Within r²SCAN+rVV10, a free-standing HfO2 slab (parent phase: polar orthorhombic Pca21, orientation: (110), cation layers: 8) (polar along c, each face carrying 3 NH in place of 3 O per 36 Å²) (remark: not checked against measurements) is found to have a mean cation Bader charge in cation layer 1 (counted from the surface, mean of both faces) of 2.50 e, a mean cation Bader charge in cation layer 2 (counted from the surface, mean of both faces) of 2.59 e, a mean cation Bader charge in cation layer 3 (counted from the surface, mean of both faces) of 2.65 e and a mean cation Bader charge in cation layer 4 (counted from the surface, mean of both faces) of 2.66 e.
a free-standing ZrO2 slab (parent phase: polar orthorhombic Pca21, orientation: (010), cation layers: 8) (polar direction c, at the film's own equilibrium in-plane lattice, areas of the bulk-truncated cell, no surface passivation) was studied in r²SCAN+rVV10 (remark: not checked against measurements), where its mean cation Bader charge in cation layer 1 (counted from the surface, mean of both faces) equals 2.58 e, its mean cation Bader charge in cation layer 2 (counted from the surface, mean of both faces) equals 2.67 e, its mean cation Bader charge in cation layer 3 (counted from the surface, mean of both faces) equals 2.68 e and its mean cation Bader charge in cation layer 4 (counted from the surface, mean of both faces) equals 2.68 e.
Within r²SCAN+rVV10, a free-standing (101) slab of tetragonal (P42/nmc) Hf0.5Zr0.5O2 with 8 cation layers (4 O replaced (2 F for each) per 45 Å² surface cell per side, layer-by-layer Hf/Zr ordering, indices of the 3.6 × 3.6 × 5.2 Å bulk cell) (remark: not checked against measurements; the film left that phase as it relaxed, and what it became depends on the search) is found to have a mean cation Bader charge in cation layer 1 (counted from the face with the higher vacuum level) of 2.72 e, a mean cation Bader charge in cation layer 2 (counted from the face with the higher vacuum level) of 2.68 e, a mean cation Bader charge in cation layer 3 (counted from the face with the higher vacuum level) of 2.68 e, a mean cation Bader charge in cation layer 4 (counted from the face with the higher vacuum level) of 2.68 e, a mean cation Bader charge in cation layer 5 (counted from the face with the higher vacuum level) of 2.68 e and a mean cation Bader charge in cation layer 6 (counted from the face with the higher vacuum level) of 2.67 e.